HSE run on β-Ga2O3 (space group C2/m), zinc-lithium pair (Zn_Ga–Li_Ga), 0 charge state, spin-1/2, at Ga sites with 4 and 4 O neighbors at average distances of 1.84 and 1.84 Å respectively, near-C1 symmetry finished: summed spin population Σρ(Ga) = -0.02 electrons, summed spin population Σρ(Li) = 0.00 electrons, summed spin population Σρ(O) = 1.02 electrons, summed spin population Σρ(Zn) = 0.00 electrons